Simulation summary

According to r2SCAN with HSE06 band edges, a Li$_{Zn}$ center in ZnAlPSe (space group R3m) (remark: further charges may be stable) has a no. of unpaired e⁻ (charge 0) of 1 and a no. of unpaired e⁻ (charge -1) of 0.00. At the r2SCAN with HSE06 band edges level, a Ho$_{Ca}$ center in SrCa$_{5}$O$_{6}$ (space group C2/m) (2d (0, 0.5, 0.5), growth limit minimizing the defect's ΔH$_{f}$) shows a formation energy with the Fermi level at midgap of -1.49 eV.